When an O vacancy near the interface of SiO2 on the polar faces of 4H-SiC (0.4 Å into the amorphous SiO2 from interface 2, the C face, (000-1), of 4H-SiC against SiO2, total charge 0, reaction: Si-C + H2O → Si-OH + H-C) is calculated with r2SCAN meta-GGA (remark: one path at one site in one model; not checked against measurements), the relative energy of the initial state (zero: separated neutral site and H2O gas molecule) is 0.98 eV, the TS energy referenced to the separated reactants, neutral site and gas-phase H2O is 1.19 eV and the E_FS − E(site⁰) − E(H2O, gas) is -1.94 eV. When the reaction Ge-H* + BCl3 → Ge-BCl2* + HCl on Ge(100)-(2×1) with two H per dimer, one on each dimer atom (slab cell with a surface area of 1.28 nm²) is calculated with optB88-vdW//r2SCAN+rVV10 (remark: not checked against measurements), the ΔE_r for forming the adsorbed products from the non-interacting reactants is 0.19 eV, the ΔE, separated reactants → separated products is 0.42 eV and the gaseous product desorption energy is 0.22 eV. When a Ga_{In} center in zincblende indium phosphide in F-43m is calculated with r2SCAN+rVV10, the Bader charge of the Ga atom in charge state 0 is 0.94 e. When gaseous InMe2(OPh)⁺ (doublet, cation of: dimethyl(phenoxo)indium) is calculated with ωB97X-D3(BJ), the In Hirshfeld charge is 0.76 e, the least positive partial charge on a single methyl ligand from Hirshfeld population analysis is -0.07 e, the highest Hirshfeld charge on any one methyl ligand is -0.05 e, the Hirshfeld charge on the phenoxo ligand is 0.35 e, the In Hirshfeld spin population is 0.01 and the Hirshfeld spin population of each methyl group bound to the central atom is 0. When an F atom (bonded to W) of intact adsorbed WF6 on pristine molybdenum (110) substrate (at a coverage of 0.89/nm²) is calculated with r2SCAN on r2SCAN+rVV10 geometries (remark: partly dissociated, with a bond stretched by over 18%; at best metastable, as a reacted form is lower), the Bader atomic charge q(F) in the electronic ground state is -0.62 e, the Bader charge on core-ionised F, counting the hole's positive charge is 0.02 e and the Bader electron gain ΔN of the adsorbate in response to core ionization (overestimates the transferred charge) is 0.87. We ran HISS on a V_O filled by two H in amorphous In-Ga-Zn-O, In:Ga:Zn = 2:1:1 (site-averaged value) (remark: a learned potential made the glass; not checked against measurements) and found that its ΔE per H for filling the vacancy from H2(g), q = 0 (empty) → 0 (filled), E_F = E_CBM (negative = favorable) is 0.12 eV and its ΔE per H for filling the vacancy from H2(g), q = +2 (empty) → 0 (filled), E_F = E_CBM (negative = favorable) is -0.32 eV. When Y-substituted wurtzite GaN (33.3% cation-site substitution) ((0001) film, +1% biaxial strain, one Ga32Y16N48 SQS) is calculated with r2SCAN+rVV10 (remark: not checked against measurements), the electromechanical coupling coefficient k_t² is 12.5 %. When the reaction O-[C3H9Si]* + MoO2Cl2 → O-MoOCl2(O[C3H9Si])* at a full inhibitor layer of hexamethyldisilazane (bound by SiMe3(NHSiMe3) + H* → SiC3H9* + SiC3H11N; 2.8 per nm²) on amorphous SiO2 with 4.1 OH/nm² (1.45 nm² supercell, gas pressure 10 Pa) is calculated with transition-state theory on ωB97M-V//r2SCAN+rVV10 (remark: not checked against measurements; one patch of a glass that a learned potential made; the product can fall back, so it assumes a further step that takes 1 s; the slab has a lower form; with estimated vibrations), the log10(net TOF / s⁻¹) at 250 °C, without competing reactions is -11.4, the log10(net TOF / s⁻¹) at 400 °C, without competing reactions is -11.8 and the log10(net TOF / s⁻¹) at 550 °C, without competing reactions is -12.2. When the HF-facilitated reaction of water with Si(OH)2F-F that breaks the Si–F bond in aqueous solution (plus 3 explicit H2O, etchant conc. 1 M, proceeding associatively) is calculated with PBE0-D3(BJ)/SMD//B3LYP-D4 (remark: this method missed its lab check), the largest free energy barrier at 25 °C measured from the reactants or any preceding minimum is 57.2 kJ mol⁻¹ and the log10 of the reaction rate per bond in 1/s from the Eyring equation at 25 °C with 1 M etchant is 2.8. We ran rev-vdW-DF2 on the reaction SiIOH* → SiOH* + I* on Si-terminated hexagonal MoSi2(10-11) (remark: not checked against measurements; the surface itself rearranges) and found that its reaction energy relative to isolated adsorbed species, without coadsorbate interactions is -0.47 eV. When an O atom (bonded to 1 In, 2 Ga and 1 Zn; 3.38 Å from the defect) at an O vacancy holding one H (charge -1; as H on metal; the missing O was bonded to 2 Ga and 1 Zn; nearest metals In at 2.0 Å, In at 2.1 Å, In at 2.4 Å, Ga at 2.8 Å and Ga at 3.5 Å) in amorphous InGaZnO4 is calculated with r2SCAN meta-GGA (remark: not checked against measurements; a learned potential made the glass; it may ionize in a larger cell; metals trap two of the electrons, and in HSE06 such forms are almost never as stable as charge +1; without the cell's charged background, about 0.2 eV higher per unit of positive charge; with the core hole its sign may differ), the O 1s binding energy shift in the initial-state approximation, relative to the O mean in the pristine film is 0.49 eV and the initial-state ΔBE(O 1s) vs. the same atom without the defect is -0.27 eV. We ran r2SCAN ΔSCF on r2SCAN+rVV10 geometries on a C atom (in a molecule with no bond to the surface; bonded to 3 C and Ru; one of 2 alike) of intact adsorbed Ru(EtCp)2 on clean NiAl(110) (at a coverage of 1.08/nm²) (remark: not checked against measurements; the hole is probably overscreened in this small cell) and found that its core-level C 1s binding-energy shift (relative to C bonded to 3 C and Ru in gaseous Ru(EtCp)2, after adding the adsorbate-free surface's work function) is -0.49 eV and its final-state (screening) part of the C 1s shift (relative to C bonded to 3 C and Ru in gaseous Ru(EtCp)2, after adding the adsorbate-free surface's work function) is -1.08 eV. We ran r2SCAN+rVV10 + SOC on P_B defect in a freestanding h-BN monolayer (remark: the conduction band edge is a weakly bound state; such values missed their lab check) and found that its (+1/0) charge transition level below the CBM is 5.12 eV. We ran r2SCAN+rVV10 on Lu-substituted wurtzite GaN (16.7% cation-site substitution) (0 GPa, Ga40Lu8N48 quasirandom supercell, single configuration) (remark: the same calculation in HSE06 missed its lab check) and found that its calculated band-gap energy (counting any defect levels) is 2.42 eV. When a H_{i} center in 4H-silicon carbide in P6_3mc (4H phase, in the +1 charge state) is calculated with r2SCAN meta-GGA (remark: rough, as an atom is too loosely held to be harmonic), the spring constant for stretching between hydrogen and the closest carbon atom is 24.1 eV/Å², the spring constant for stretching between hydrogen and the closest silicon atom is 5.9 eV/Å², the radial H–C force constant k_r (2nd closest neighbouring C atom) is 0.4 eV/Å², the radial force constant k_r between H and each of the 2nd to 3rd closest neighbouring Si atoms is 2.7 eV/Å² and the radial force constant per pair for the 3rd to 4th shortest H–C distances is -0.1 eV/Å². We ran RPBE on r2SCAN+rVV10 geometries on a polar Pca2_1 Hf0.5Zr0.5O2(001) slab between the Ti faces of two TiN(111) electrodes shorted together (8 cation planes thick, ordered alloy, rock-salt TiN strained to fit the film, abrupt single-domain model, polarization counted from cubic fluorite, polarized from bottom to top, with one O vacancy between cation planes 6 and 7 from the bottom, on a site that is fourfold in the bulk, one per 79 Å², neutral cell) (remark: not checked against measurements; the film became distorted at an interface) and found that its uncorrected vacancy formation energy referenced to O2 at 0 K is 5.13 eV.